DFT results

rVV10 run on Hf4TaSe10 (P-3m1) finished: formation energy = -1.15 eV per atom